## (100)-cut slab of B1-AlN (Fm-3m) with 6 cationic layers and vacuum on both sides, bare
r2SCAN+rVV10 results
remark: not checked against measurements
surface stress σ<sub>s</sub> parallel to the 2.85 Å side of the cell (+ tensile, − compressive): 6.13 N/m
surface stress f<sub>⊥</sub> (perpendicular to the 2.85 Å cell edge, positive for tension): 6.13 N/m
magnitude of the surface shear stress along the 2.85 Å cell edge: 0.00 N/m

## HBr adsorbed on the bare (111) facet of Cu, coverage 1.14 per nm², reacted: split into Br (on Cu) and H (on Cu), 1 Br-H bond opened
rev-vdW-DF2 results
remark: the same calculation in r2SCAN+rVV10 missed its lab check; other products may be lower
reaction energy for chemisorption from the gas, with reaction at the surface (negative = exothermic): -1.61 eV